We ran rev-vdW-DF2 on SiH3Cl adsorbed at 2.9 PF3 nm⁻² precoverage on the Ni-terminated δ-Ni2Si(100) surface (axes b<a<c) (1.05 nm² surface supercell) (remark: this method missed its lab check on clean surfaces; an adsorbed state may be short-lived; it may split as it lands) and found that its adsorption energy (negative if bound) is -1.61 eV and its change in adsorption energy from the clean surface (positive if weaker) is 0.23 eV.
We ran optB88-vdW//rev-vdW-DF2 on MoBr4* on Si-terminated tetragonal MoSi2(112) with Br* preadsorbed at 6.5 nm⁻² (1.24 nm² surface supercell) (remark: the same calculation in rev-vdW-DF2 missed its lab check on clean surfaces; the surface itself rearranges; the layer has a lower arrangement that the search missed) and found that its adsorption energy (negative if bound) is -0.66 eV.
We ran optB88-vdW//rev-vdW-DF2 on adsorbed CH2CHCCH on Ir(100) (remark: the same calculation in rev-vdW-DF2 missed its lab check) and found that its adsorption energy (negative if bound) is -4.29 eV and its formation energy (against CH4(g) and H2(g)) is 2.51 eV.
We ran optB88-vdW//rev-vdW-DF2 on SiH2F2 adsorbed on Si-terminated Mo5Si3(110) (remark: the same calculation in rev-vdW-DF2 missed its lab check) and found that its adsorption energy (negative if bound) is -1.09 eV and its formation energy (against HF(g), SiH4(g) and H2(g)) is -3.68 eV.